MACE-MPA-0+D3(BJ) (machine-learned potential) predicts that a 2D sheet of IMgPZn (+3% uniaxial strain in its plane, at right angles to a shortest lattice vector) (remark: without LO-TO splitting) has a highest optical phonon frequency at Γ of 379 cm-1.